C9H13CuN4S4 [P-1] by HSE -> calculated band gap 1.4 eV
La4PSe3 [Cmmm] by r2SCAN+rVV10 -> absorption of a small sphere in water (400 to 700 nm) 14 μm²/μm³, absorption of a small sphere in water (700 to 1350 nm) 29 μm²/μm³
Ti8Mo2Ir [C2/m] by r²SCAN -> resistivity times mean free path along worst axis 17.1 ×10⁻¹⁶ Ω m²
Cu10Ge3 [P63/m] by r²SCAN -> interband ε2 (0.5 eV) 62, interband ε2 (0.75 eV) 43, interband ε2 (1 eV) 28, interband ε2 (1.25 eV) 28, interband ε2 (1.5 eV) 34, interband ε2 (2 eV) 22